DFT results

## InGaZnO4 quenched into the amorphous state at 270 K ps⁻¹, Zn atom (bonded to 4 O; 3.52 Å from the defect) at an O vacancy with one H 4.6 Å away (charge +1; as H on metal; the missing O was bonded to 1 In and 3 Zn; the metals nearest to the vacant site are Zn at 1.9 Å, Zn at 2.3 Å, In at 2.6 Å, Zn at 2.9 Å and Ga at 3.2 Å)
r2SCAN meta-GGA results
remark: such values missed their lab check; a learned potential made the glass; includes a lasting rearrangement of the glass
zinc-67 quadrupolar coupling C_Q: -9.1 MHz
EFG asymmetry parameter η: 0.29

## reaction Rh(C2H4)2(acac)* → Rh(C2H4)2* + acac* on Rh(111) precovered with 10.2 Si per nm², 1.57 nm² cell, acac: acetylacetonate
RPBE//rev-vdW-DF2 results
remark: the saddle has no imaginary mode on a rigid slab; the surface itself rearranges; the clean surface's value is doubtful; the top lies below the separated reactants or products
ΔΔE_TS (covered − clean, each vs. gas phase): -2.40 eV

## freestanding HfO2 membrane with (101) faces and 8 cation layers, derived from the polar oIII polymorph (Pca2_1), polarization along c, H2O adsorbed on both sides, 1 per side per 36 Å² surface cell
r2SCAN+rVV10 results
remark: not checked against measurements; the bare film is only metastable; it may have no barrier to the lower form; sensitive to the arrangement of H; only metastable
ionization potential change ΔI compared with the bare slab (bulk valence band top to vacuum level, both faces averaged): 0.23 eV

## α-cristobalite SiO2(101) with 4.9 single silanols per nm², reaction O-SbCl2* + H2O + H2O → O-SbCl(OH)* + HCl + H2O (co-reactant's ligand exchange; following O-H* + SbCl3 → O-SbCl2* + HCl; the grafted Sb is bonded to one O of the surface), 1.63 nm² cell
transition-state theory on HSE06-D3(BJ)//r2SCAN+rVV10 results
remark: r2SCAN+rVV10 missed its lab check on barriers; the products lie above the transition state; the saddle may be that of another motion
log10 of the rate coefficient in s⁻¹ for crossing the barrier out of the adsorbed state at 100 °C: 3.2
log10 of the rate coefficient in s⁻¹ for crossing the barrier out of the adsorbed state at 200 °C: 4.9
log10 of the rate coefficient in s⁻¹ for crossing the barrier out of the adsorbed state at 300 °C: 6.1
log10 of the rate coefficient in s⁻¹ for crossing the barrier out of the adsorbed state at 400 °C: 6.9

## the reaction SiICH2CHCH2* → CH2CHCH2* + SiI* on Co/Si-terminated CoSi2(110)
harmonic transition-state theory on optB88-vdW//rev-vdW-DF2 results
remark: the same calculation in rev-vdW-DF2 missed its lab check on barriers; the surface itself rearranges
log10(k_1/s⁻¹), forward step, T = 200 °C: 1.7
log10(k_1/s⁻¹), forward step, T = 300 °C: 3.7
log10(k_1/s⁻¹), forward step, T = 400 °C: 5.1

## freestanding (001)-oriented film of θ-phase Al2O3 (C2/m, 6 cation layers thick), Miller indices referred to a 11.8 × 2.9 × 5.6 Å cell, 2×1 surface cell, 2 HF adsorbed per 34 Å² cell on each surface
one-shot HSE06 on r2SCAN+rVV10 orbitals and geometries results
remark: not checked against measurements; sensitive to the arrangement of H
ionization potential change ΔI compared with the bare slab (bulk valence band top to vacuum level, both faces averaged): -1.91 eV

## SiMe4 adsorbed on Si(111), with one Cl on each top Si atom, intact molecule, surface coverage 0.87 nm^-2
rev-vdW-DF2//r2SCAN+rVV10 results
remark: not checked against measurements
E_ads (negative for stable adsorption): -0.29 eV

## bare w-ZnO(10-10), surface Zn atom (bonded to 3 O, and to S of the adsorbate; 0.1 Å above the adsorbate-free surface's top heavy atom; Zn-O 1.91 to 2.01 Å, Zn-adsorbate S 2.43 Å) beside reacted H2S (split into SH (on Zn) and H (on O)), surface coverage 0.75 nm⁻²
r2SCAN ΔSCF on r2SCAN+rVV10 geometries results
remark: its lab check passed, but had no case like this; its calibration, in a metal, may not carry over; other products may be lower
Zn 2p3/2 BE (vs. E_vac of the adsorbate-free surface, one-point calibration to experiment): 1026.31 eV